crystal	case	theory	remark	result
clean Mo(110) surface	C atom (in C2H6N; bonded to 3 H and N; one of 2 alike) of the adsorbed product of the step Ti(NMe2)4 → Ti(NMe2)3* + NMe2*, coverage 0.89 per nm²	RPBE ΔSCF on r2SCAN+rVV10 geometries	its lab check passed, but had no case like this; the product may have lower forms	BE(C 1s) relative to the Fermi edge with single-line experimental calibration 285.43 eV
bare NiAl(110)	C atom (in a molecule with no bond to the surface; bonded to 3 H and C; one of 2 alike) of intact adsorbed Ru(EtCp)2, coverage 1.08 per nm²	RPBE ΔSCF on r2SCAN+rVV10 geometries	its lab check passed, but had no case like this; the hole is probably overscreened in this small cell	BE(C 1s) relative to the Fermi edge with single-line experimental calibration 284.63 eV
α-cristobalite SiO2(101) surface with 2.4 OSi(CH3)3 and 2.4 OH groups per nm²	C atom (in C6H10; bonded to 3 H and C; one of 2 alike) of reacted 3-hexyne (turned into C7H13 (with CH3 from the slab, on Si)), coverage 0.61 per nm²	PBEsol ΔSCF on r2SCAN+rVV10 geometries	its lab check passed, but had no case like this; one of several forms of this termination; other products may be lower	C 1s core-level binding energy (CLBE, from the surface's pre-adsorption vacuum level, aligned to one measured peak) 289.11 eV
Ir(111), with a quarter layer of O in fcc hollows (2×2)	C atom (in C2H5; bonded to 2 H and C, and to Ir of the surface) of reacted ZnEt2 (split into C2H5Zn (on Ir) and C2H5 (on Ir)), coverage 0.98 per nm²	RPBE ΔSCF on r2SCAN+rVV10 geometries	its lab check passed, but had no case like this; other products may be lower	BE(C 1s) relative to the Fermi edge with single-line experimental calibration 282.82 eV